{"formula": "bare Cu(100) with adsorbed AlEt3", "case": "intact molecule, surface coverage 0.99 nm^-2", "xc": "rev-vdW-DF2", "remark": "the same calculation in r2SCAN+rVV10 missed its lab check; counts from the monomer, though the vapour can be largely dimers", "adsorption energy (negative if bound) [eV]": -1.30}
{"formula": "interstitial Ru atom in porous organosilicate glass (SiCOH) with two methyls per three Si atoms", "case": "in charge state +1, mean value across supercells", "xc": "DD-PBE0 on r2SCAN geometries", "remark": "not checked against measurements; the glass is a bond-switching model", "E_m (10 Å, from lowest-energy site) [eV]": 0.73}
{"formula": "gaseous W((CH3)3CN)2(CH3NCH2)(N(CH3)2)", "xc": "ωB97X-D3(BJ)", "dipole moment μ [D]": 0.87}
{"formula": "tantalum monophosphide", "sg": "I41md", "case": "suspended (001)-oriented film, 0.57 nm in thickness,, 4-atomic-layer asymmetric slab, ordered H adsorption on the Ta-terminated top side at 9 × 10¹⁴ atoms/cm², 300 K, conduction along the high-conductance in-plane <100> axis", "xc": "r2SCAN meta-GGA", "remark": "not checked against measurements; the relaxation wasn't fully converged; magnetic here, unlike the bulk, perhaps spuriously; functionals differ widely on its moments", "ballistic conductance normalised to width [G₀/nm]": 3.36, "G_ballistic/A [×10¹⁵ S/m²]": 0.456, "ballistic conductance per unit area normalised by its bulk value": 8.94, "(σ/τ)/(σ/τ)_bulk at equal constant τ": 7.04, "ratio of majority-spin to total ballistic conductance [%]": 50, "ballistic conductance normalised by that of the bare film for the same transport direction": 1.25}
{"formula": "Ta(110) whose terrace holds 0.8 F atoms per nm²", "case": "etch step *TaOF + *F → TaOF2(g) (the Ta is an adatom, and takes F from the terrace), 1.23 nm^2 surface supercell", "xc": "rev-vdW-DF2//r2SCAN+rVV10", "remark": "not checked against measurements; the open-shell product is less sure", "negative of the adsorption energy of the gaseous product in its most stable adsorbed form found [eV]": 4.31}
{"formula": "diffusion of the interstitial F along the Σ3 (111)[1-10] symmetric tilt grain boundary in CsCl-type RhAl", "xc": "RPBE", "remark": "not checked against measurements", "point-defect segregation energy from bulk RhAl (negative if exothermic) [eV]": -1.86}
{"formula": "amorphous In-Ga-Zn oxide (In:Ga:Zn = 1:2:1)", "case": "Zn atom (bonded to 3 O; to 4 O without the defect; 3.84 Å from the defect) at an O vacancy (charge 0; the missing O was bonded to 1 In and 2 Ga; nearest metals Ga at 1.6 Å, Ga at 1.6 Å, In at 2.9 Å, Ga at 3.1 Å and Zn at 3.1 Å)", "xc": "HSE06 on r2SCAN geometries", "remark": "such values missed their lab check; a learned potential made the glass", "⁶⁷Zn NMR quadrupolar coupling parameter C_Q [MHz]": 51.3}
{"formula": "amorphous Ga2O3", "case": "O atom (bonded to 3 Ga; 3.53 Å from the defect) at interstitial H (charge +1; as a hydroxyl; nearest metals Ga at 2.4 Å, Ga at 2.7 Å, Ga at 3.1 Å, Ga at 3.3 Å and Ga at 3.3 Å)", "xc": "r2SCAN meta-GGA", "remark": "not checked against measurements; a learned potential made the glass; without the cell's charged background, about 0.2 eV higher per unit of positive charge; with the core hole its sign may differ", "initial-state O 1s binding energy relative to the average for oxygen in the defect-free film [eV]": 0.27, "initial-state oxygen 1s core-electron binding energy minus that of the same atom without the defect [eV]": 0.16}
{"formula": "Ti3SiC2", "sg": "P63/mmc", "case": "O trapped at a vacancy of Si", "xc": "r2SCAN+rVV10 on rescaled r2SCAN geometries", "remark": "not checked against measurements; the lowest interstitial has a host atom off its site, which may take a high barrier to reach", "base-10 logarithm of the number of vacancies per host atom needed to bind half of the oxygen atoms at 100 °C": -18.5, "base-10 logarithm of the number of vacancies per host atom needed to bind half of the oxygen atoms at 400 °C": -10.3, "base-10 logarithm of the number of vacancies per host atom needed to bind half of the oxygen atoms at 800 °C": -6.5}
{"formula": "adsorbate-free monoclinic HfO2(001) surface", "case": "ordered monolayer of the phosphonic acid C6H6F9O3P (R-PO(OH)2 → RPO3H* + H*, R = 1H,1H,2H,2H-perfluorohexyl, H* on a surface anion)", "xc": "r2SCAN+rVV10 on rev-vdW-DF2 geometries", "remark": "this kind of calculation missed its lab check; at one density or more, protons moved, so the layer isn't quite the equation's product; at one density or more, includes a rearrangement of the surface", "packing density with the lowest energy per molecule among 1.9, 2.53 and 3.79 [molecules/nm²]": 1.90}
{"formula": "a-InGaZnO4 at a low density of 5.53 g/cm³", "case": "O atom (neighbours Zn at 2.02 Å (which has 5 O), Zn at 2.06 Å (4 O), In at 2.17 Å (5 O), In at 2.22 Å (6 O)), non-defective cell, melt-quench realization 6, spectrum broadened by 1 eV, photon energies calibrated using the experimental ZnO peak", "xc": "r2SCAN with half a core hole", "remark": "such values missed their lab check; a learned potential made the glass", "O K-edge absorption threshold (taken at a cross-section of 0.25 Mb) [eV]": 531.62, "spectral centroid E_c of the oxygen K-edge absorption in the range 528 to 548 eV [eV]": 538.28, "O K-edge NEXAFS peak position (1st of 3) [eV]": 534.2, "position of the 2nd of 3 oxygen K-edge absorption peaks [eV]": 538.0, "E_peak (O K-edge absorption, peak 3 of 3) [eV]": 541.4}
{"formula": "aqueous oxidation of the Si-H bond of Si(OH)3-H by peracetic acid with HF", "case": "extra explicit H2O: 3, etchant: 1 M and preassociated, oxidation: multistep", "xc": "PBE0-D3(BJ)/SMD//B3LYP-D4", "remark": "this method missed its lab check", "Gibbs energy change ΔG for forming the prereaction complex from the separated reactants at 25 °C [kJ/mol]": 7.6, "first transition-state Gibbs energy referenced to infinitely separated reactants (silicon–oxygen bond formation and 2 hydrogen transfers, 25 °C) [kJ/mol]": 61.8, "Gibbs energy of the addition intermediate at 25 °C measured from the isolated reactants [kJ/mol]": 54.7, "free energy of the second transition state (formation of the H-O bond with cleavage of the Si-H and O-O bonds) with respect to the isolated reactants at 25 °C [kJ/mol]": 80.2, "Gibbs energy ΔG of the post-reactive complex relative to the reactants at infinite separation (25 °C) [kJ/mol]": -458.4}
{"formula": "wurtzite zinc monoxide", "case": "Sb substitutional on Zn (Sb_Zn), charge state +2, 1 unpaired electron", "xc": "PBEsol (partly with r2SCAN force constants) + T-matrix", "remark": "not checked against measurements; the defect's scattering is probably a little low; a charged defect's resonance can depend on the cell's size; leaves out scattering by the defect's spin or reorientation", "ν_res, lowest resonant scattering frequency of phonons, sharp or broad, from phase shifts [THz]": 1.5}
{"formula": "amorphous HfO2 on amorphous InGaZn4O7", "case": "O atom (bonded to 1 Ga at 1.85 Å, 2 Zn at 1.91 to 2.08 Å and 1 In at 2.40 Å; 2.4 Å from the defect's centre; 3.5 Å into the amorphous InGaZn4O7 from the interface) at an O vacancy (charge +2; 2.7 Å into the amorphous InGaZn4O7 from the interface) in a stack", "xc": "PBEsol ΔSCF on HSE06 geometries", "remark": "atoms' shifts narrowly missed their lab check; one small model of the interface; includes a wider rearrangement of the stack", "O 1s core-level shift relative to the same atom in the defect-free structure [eV]": 0.25, "O 1s core-level shift in the initial-state approximation, with respect to the same atom in the absence of the defect [eV]": 0.26, "final-state (screening) contribution to the O 1s binding energy shift relative to the same atom in the defect-free structure [eV]": -0.01}
{"formula": "h-BN", "sg": "P63/mmc", "case": "B on N's site next to N on B's site, at the measured lattice, charge +1, spin 1/2, about Cs symmetry, nucleus: B with 3 N at 1.39 to 1.55 Å, 2.45 Å from the atom with the most spin", "xc": "DD-PBE0 on HSE06 geometries", "¹¹B isotropic HFCC [MHz]": -9.45, "¹¹B anisotropic hyperfine constant b (A∥ = a + 2b) [MHz]": -1.40, "e²qQ/h for ¹¹B [MHz]": 3.41, "spin-up minus spin-down electron count in the atom's Voronoi cell [electrons]": 0.014}
{"formula": "the aqueous oxidation of the Ge-H bond of Ge(GeH3)3-H (a cluster model of germanium) by peracetic acid with HF", "case": "3 further explicit waters, etchant at 1 mol/L, its parts already together, one-step oxidation", "xc": "B3LYP-D4/C-PCM", "remark": "this method missed its lab check; B3LYP-D4 and ωB97M-V disagree, so the saddle may be misplaced; ωB97M-V's barriers for Ge and SiGe are far above those from measured etch rates", "G(top) − G(bottom) at 25 °C for the two points that set the ωB97M-V barrier [kJ/mol]": 80.4}
{"formula": "tetragonal P4mm KNbO3(001) slab between two Co-terminated CoAl(001) contacts held at the same potential", "case": "16 cation planes thick, ending in NbO2 below and KO above, CsCl-type CoAl strained to fit the film, abrupt single-domain model, polarized toward the top interface, reached by spontaneous reversal from the opposite polarity", "xc": "LDA on r2SCAN+rVV10 geometries", "remark": "not checked against measurements; sensitive to the k-mesh; carriers spilled into the film in r2SCAN+rVV10, so barriers and fields reflect a pinned band edge, not the interface", "out-of-plane E-field in the film (negative if depolarizing) [MV/cm]": -1.5}
{"formula": "zirconium(IV) silicate", "sg": "I41/amd", "case": "N substitutional on O (N_O), spin-polarized, total moment 1 μB at charge state +2 and 0 μB at charge state +1, not the lowest-energy structure but a metastable one at charge state +2", "xc": "HISS + one-dimensional multiphonon theory with HSE06 coupling", "remark": "one charge is never the lowest (negative U); the same atoms are lower as another defect; from an extrapolated curve; such values missed their lab check badly, and real capture can be far faster", "hole capture cross-section σ_p at 300 K via direct multiphonon emission, defect charge q = +1 before capture [cm²]": 4.8e-18}
{"formula": "LiF(100) surface", "case": "ligand transfer F* + SnCl2 → Cl* + SnFCl, which hands Cl to a top Li atom (originally bonded to 5 F), 1.18 nm^2 surface supercell", "xc": "rev-vdW-DF2//r2SCAN+rVV10", "remark": "not checked against measurements", "adsorption energy of the unreacted molecule (negative = exothermic) [eV]": -0.82, "reaction energy from the separated reactants to the separated products, in the surface's lowest form found [eV]": 0.60}
{"formula": "OH⁻-induced splitting of Si(GeH3)(OH)2-GeH3 (SiGe model cluster) at its Si–Ge bond under aqueous conditions", "case": "6 additional explicit water molecules, 1 M etchant, associative mechanism", "xc": "r2SCAN-D4/SMD//B3LYP-D4", "remark": "this method missed its lab check", "Gibbs energy change ΔG for forming the prereaction complex from the separated reactants at 25 °C [kJ/mol]": -30.1, "Gibbs free energy difference ΔG at 25 °C of transition state 1 (Si-O formation accompanied by H transfer) with respect to the sum of the isolated reactants [kJ/mol]": 29.4, "ΔG of the first intermediate (adduct) vs. separated reactants at 25 °C [kJ/mol]": -0.4, "ΔG‡(TS2) with respect to the separated reactants for Si–Ge bond scission at 25 °C [kJ/mol]": 2.7, "ΔG(IM2) relative to isolated reactants (bond cleaved, new group on central atom, T = 25 °C) [kJ/mol]": -39.8, "free energy of the H-transfer transition state TS3 relative to the isolated reactants at 25 °C [kJ/mol]": -40.6}
{"formula": "β-Si3N4(0001) with 6.0 NH2 and 6.0 NH per nm², then modified (NH2 replaced by Br: 0.7 per nm²)", "case": "recoil ejection of Br from the surface, bromine at a depth of 0.28 Å from the slab's highest atom, attached through 1 Br–Si bond, recoiling perpendicularly outward, 0 K, 1.50 nm² cell", "xc": "RPBE on r2SCAN geometries", "remark": "not checked against measurements", "energy to remove a neutral Br atom to infinity without relaxation [eV]": 3.88}
{"formula": "amorphous indium gallium zinc oxide with an atomic ratio of In:Ga:Zn = 10:1:1", "case": "O atom (bonded to 2 In and 1 Zn; 3.71 Å from the defect) at an O vacancy (charge +2; the missing O was bonded to 4 In; nearest metals In at 2.0 Å, In at 2.2 Å, In at 2.3 Å, In at 2.3 Å and Ga at 3.4 Å)", "xc": "r2SCAN meta-GGA", "remark": "such values missed their lab check; a learned potential made the glass", "oxygen-17 quadrupolar coupling C_Q [MHz]": 6.03, "asymmetry parameter η of the electric field gradient tensor": 0.55}
{"formula": "alpha-gallium mononitride", "case": "Be-F pair (Be_Ga–F_N), spin state with total moment 1 μB for defect charge 0 and 0 μB for defect charge -1", "xc": "r2SCAN meta-GGA", "remark": "one charge is never the lowest (negative U)", "mass-weighted structural difference ΔQ = (Σ m_i ΔR_i²)^½ between charge states 0 and -1 [amu^½ Å]": 3.57, "peak atomic displacement for the 0/-1 charge-state pair [Å]": 0.30}
{"formula": "amorphous Al2SiO5", "case": "reaction Al-O + NH3 → Al-NH2 + H-O of one molecule with one Al-O bond, at one 1.8 Å bond picked as typical, with the attacked Al bonded to 4 O, and the leaving O to 1 Si and 2 Al at angles of 92° and 138° to the bond", "xc": "r2SCAN on r2SCAN+rVV10 geometries", "remark": "the same calculation in r2SCAN+rVV10 missed its lab check on reaction energies; a learned potential made the glass; other bonds change too; the search is unsure in glasses with a metal", "ΔE_rxn (vs. free molecule + empty glass, negative = favourable) [eV]": 1.80}
{"formula": "amorphous oxide of Ga and Zn in the atomic ratio 1:1", "case": "O atom (bonded to 2 Ga and 1 Zn; 2.34 Å from the defect) at an O vacancy (charge 0; the missing O was bonded to 1 Ga and 3 Zn; nearest metals Zn at 1.4 Å, Zn at 1.8 Å, Zn at 2.1 Å, Ga at 2.2 Å and Ga at 3.5 Å)", "xc": "HSE06 on r2SCAN geometries", "remark": "such values missed their lab check; a learned potential made the glass", "oxygen-17 quadrupolar coupling C_Q [MHz]": 4.98}
{"formula": "H interstitial near the Si3N4–Si(111) interface", "case": "host a-Si3N4, depth from interface 1: 0.9 Å, bonded neighbors: 1 N at q = +1, 1 N at q = -1", "xc": "HSE06 hybrid DFT", "remark": "one site in one model; the H stays a proton, with its electrons on the stack's own atoms", "total spin moment in charge state 0 [Bohr magnetons]": 1, "d_min of the H atom (bond to N, q = 0) [Å]": 1.012, "intrinsic atomic orbital (IAO) partial charge of H in charge state 0 [e]": 0.29, "largest Hirshfeld atomic magnetic moment, on Si, in charge state 0 [Bohr magnetons]": 0.47}
{"formula": "carbon", "sg": "Fd-3m", "case": "Mg-Sn pair (Mg_C–Sn_C), most favourable atomic arrangement for each defect charge", "xc": "r2SCAN meta-GGA", "lowest eigenvalue of the elastic dipole tensor in charge state 0 (positive for lattice expansion) [eV]": 32.4, "P_2 (q = 0), elastic dipole tensor eigenvalue with P_1 ≤ P_2 ≤ P_3 (positive for expansion) [eV]": 80.7, "maximum eigenvalue of the elastic dipole tensor P_ij for q = 0 (positive = expansive) [eV]": 80.7}
{"formula": "silicon carbodiimide nitride", "sg": "Aea2", "case": "interstitial Ru (Ru_i)", "xc": "HSE06 hybrid DFT", "remark": "a lower state may be missing; less sure for a partly filled d or f shell; a charge may not be stable; the host's gap may be too narrow; this method missed its lab check", "acceptor level (0/-1) above E_v [eV]": 3.82, "acceptor level (0/-1) below E_c [eV]": 1.96, "double acceptor level (-1/-2) above E_v [eV]": 3.92, "double acceptor level (-1/-2) below E_c [eV]": 1.86}
{"formula": "RhH(CO)4* on O-precovered Rh(111), 10.2 O nm⁻²", "case": "cell cross-section 1.57 nm^2", "xc": "optB88-vdW//rev-vdW-DF2", "remark": "the same calculation in rev-vdW-DF2 missed its lab check on clean surfaces; it may split as it lands", "adsorption energy E_ads (negative = bound) [eV]": -1.56}
{"formula": "MgZn7Se8", "sg": "F-43m", "case": "Pt substitutional on Zn (Pt_Zn), ordered-alloy cell, site 4b, Se coordination number 4, mean interatomic distance to these Se atoms 2.47 Å", "xc": "r2SCAN with HSE06 band edges", "remark": "a charge may not be stable", "lower end of the stable charge-state range [e]": -2}
{"formula": "platinum", "sg": "Fm-3m", "case": "diffusion of interstitial Ar, stable configuration: substitutional Ar on the Pt sublattice plus the ejected Pt atom", "xc": "r2SCAN + harmonic transition-state theory", "remark": "not checked against measurements; run without spin, though r2SCAN would give the crystal moments; the small cell strains the interstitial, raising its energy; the small cell strains the saddle, raising its energy; the barrier differs much at the rougher settings that chose the path; most of the impurity would be trapped at vacancies, so a measured diffusivity would be lower; reaching this path from the most stable site may cost more", "base-10 logarithm of the diffusivity D (m²/s) at 100 °C": -18.9, "base-10 logarithm of the diffusivity D (m²/s) at 400 °C": -13.8, "base-10 logarithm of the diffusivity D (m²/s) at 800 °C": -11.4, "diffusion activation energy Q (from the slope of the Arrhenius plot at 400 °C) [eV]": 0.85, "log10 of the diffusion pre-exponential factor D_0 (m²/s) at 400 °C": -7.5}
{"formula": "In2O3(111) (bixbyite, hydroxylated, bridging OH: 3.4 nm⁻²)", "case": "O atom (in C2H3O2; bonded to C, and to In of the surface; one of 2 alike) of the adsorbed product of the step OH* + AcOH → OAc* + H2O, 0.56 nm⁻² coverage", "xc": "HSE06 ΔSCF on r2SCAN+rVV10 geometries", "remark": "not checked against measurements; the product may have lower forms", "O 1s BE shift (reference: O attached to C in AcOH vapor) [eV]": -2.10}